DFT results

DFT (PBEsol) run on Ca4PAsO (I4mm) finished: average electron effective mass = 0.27 mₑ
DFT (PBEsol) run on cubic Fr₂AgBiBr₆ (Fm3̄m, #225) finished: average electron effective mass = 0.28 mₑ